Simulation summary

Li₃TaNb₂O₉ (Cm)
functional: MACE-MPA-0+D3(BJ) (machine-learned potential)
lowest optical phonon frequency at Γ (imaginary shown as negative): 26.61 1/cm

InB₂N₃ (Cmc2₁), ε_biax = +1.5% in the (100) plane
functional: PET-OMAD-S (machine-learned potential)
lowest optical phonon frequency at Γ (imaginary shown as negative): -118.4 1/cm

Co₂PtO₄ (Imma)
functional: PET-OMat-S (machine-learned potential)
remark: not the ground state
lowest optical phonon frequency at Γ (imaginary shown as negative): 131.5 1/cm

NbO₂ (R3̄m)
functional: r2SCAN+rVV10
lowest optical phonon frequency at Γ (imaginary shown as negative): 199.0 1/cm

α-MoB2 (P6/mmm), -3% biaxial strain in the (0001) plane
functional: BLYP
lowest optical phonon frequency at Γ (imaginary shown as negative): 261.5 1/cm

Al2AsSb (P3m1), -2% biaxial strain in the (0001) plane
functional: GGA-PBEsol
lowest optical phonon frequency at Γ (imaginary shown as negative): 32.83 1/cm

wurtzite ZnS (P63mc), -1% biaxial strain in the (0001) plane
functional: GGA-PBE
lowest optical phonon frequency at Γ (imaginary shown as negative): 68.64 1/cm
average high-frequency dielectric constant: 5.846
experimental value: unstrained ZnS (zincblende, F-43m): electronic permittivity = 5.14

BaLi2Se2 (I4/mmm)
functional: GGA-PBE
lowest optical phonon frequency at Γ (imaginary shown as negative): 61.13 1/cm